compound  symmetry  system  functional  remark  result
clean (100) surface of MgO  -  surface O atom (bonded to 4 Mg, and to Si of the adsorbate; 0.6 Å above the adsorbate-free surface's top heavy atom) beside intact adsorbed Si2Cl6, adsorbed at an areal density of 0.71/nm²  r²SCAN ΔSCF on r²SCAN+rVV10 geometries  its lab check passed, but had no case like this; a bond of the surface opens  core-level O 1s binding energy (from the vacuum level of the adsorbate-free surface, calibrated to one measured line) 535.97 eV; core-level O 1s binding-energy shift (relative to the substrate's own line) 2.10 eV; initial-state part of the O 1s shift (relative to the substrate's own line) 2.26 eV; final-state (screening) part of the O 1s shift (relative to the substrate's own line) -0.16 eV
hydrolysis of the Si–N bond in the silicon nitride cluster model Si(OH)3-NH2 by water in aqueous solution  -  1 further explicit water, in pure water, associative path  DLPNO-CCSD(T)/CBS//B3LYP-D4 plus ωB97M-V/SMD solvation  this method missed its lab check  Gibbs energy of the reactant complex relative to the separated reactants (25 °C) 16.1 kJ/mol; Gibbs energy of the first transition state relative to the separated reactants (Si-O forms and 2 H transfers, 25 °C) 76.0 kJ/mol; Gibbs energy of the intermediate relative to the separated reactants (adduct, 25 °C) -5.8 kJ/mol; Gibbs energy of the second transition state relative to the separated reactants (Si-N breaks, 25 °C) 4.1 kJ/mol; Gibbs energy of the product complex relative to the separated reactants (25 °C) -34.0 kJ/mol
Rh(acac)2* + O* → Rh(CH3C(O)CHC(CH2)O)(acac)* + OH* on Rh(211)  -  acac: acetylacetonate  optB88-vdW//rev-vdW-DF2  the same calculation in rev-vdW-DF2 missed its lab check; the barrier may be too low, as DFT didn't follow the whole path  activation barrier from the separately adsorbed reactants 1.23 eV
quartz (SiO2)  P3_221  interstitial silver atom, charge 0, spin 1/2, about C2 symmetry, nucleus: O with 2 Si at 1.63 to 1.64 Å and 1 Ag at 2.36 Å, 2.36 Å from the atom with the most spin, mean of 2 alike  HSE06  this charge is never the stable one  principal ¹⁷O hyperfine value (smallest in size) -18.1 MHz; principal ¹⁷O hyperfine value (middle in size) -18.1 MHz; principal ¹⁷O hyperfine value (largest in size) -23.3 MHz; core-polarization part of the isotropic ¹⁷O hyperfine coupling 0.89 MHz
SiMeCl3 adsorbed on amorphous Al2O3 with 7.2 OH per nm²  -  coverage 0.90 per nm², reacted: split into SiCH3Cl2 (on O) and Cl (unbound), 1 Si-Cl bond opened  HSE06-D3//r²SCAN+rVV10  not checked against measurements; one small patch, and a learned potential made the glass; the surface is metastable, as it has a lower form; other products may be lower  reactive adsorption energy from the gas (negative if exothermic) -2.00 eV
bare monoclinic WO3(001) substrate  -  ordered monolayer of the alcohol C8H18O (R-OH → RO* + H*, R = octyl, H* on a surface anion), grafting density 3.69 molecules/nm², 2 per simulation cell  rev-vdW-DF2  this kind of calculation missed its lab check; protons moved, so the layer isn't quite the equation's product  monolayer thickness (from the uncoated surface's top atom to the molecules', not counting H) 6.5 Å
perovskite CaTiO3 with 1 Ti replaced by Al and 1 O by F in a supercell of 8 formula units  -  lowest-energy configuration found, zero stress, space group P1, pseudocubic axes with a ≤ b ≤ c  LDA  not checked against measurements; includes local shifts around the defects  mean polar displacement of Ti along a 0.005 Å; mean polar displacement of Ti along b 0.000 Å; mean polar displacement of Ti along c 0.036 Å
water attack on cluster-modeled InN (In(OH)F(H2O)-NHIn(OH)2(H2O)) with In-N bond rupture in aqueous solution  -  neat H₂O, hydrolytic route, 3 added explicit H₂O  LC-ωPBE-D3(BJ)/SMD//B3LYP-D4  this method missed its lab check; the metal has fewer neighbors than in many solids, so may react far more easily than its film; the metal may hold too few waters; ωB97M-V's barriers on metals are below measured ones; forms with a further bridge, which can be much lower, were left out  Gibbs energy barrier at 25 °C (largest rise from the reactants or any minimum reached first) 68.5 kJ/mol; log10 of the Eyring rate per bond in s⁻¹ (25 °C, in pure water) 0.8